Computed values

clean Ge(100)-p(2×2) with buckled dimers, recoil ejection of Ge from the surface, recoil direction 50° off the outward surface normal, random unblocked azimuth, given to an outermost Ge atom with 3 Ge-Ge bonds to the surface, 1.28 nm² supercell, 0 K | r²SCAN | mean length of its Ge-Ge bonds to the surface (before the kick): 2.53 Å